Simulation summary

Mg$_2$Hf$_2$ZnCd$_3$ in Fmmm, No. 69 by HSE06 hybrid DFT (remark: doubtful: it includes the strain energy of another functional's geometry) => mixing enthalpy with respect to P4/mmm MgHfZn$_2$ and P4/mmm MgHfCd$_2$ 20.51 meV/atom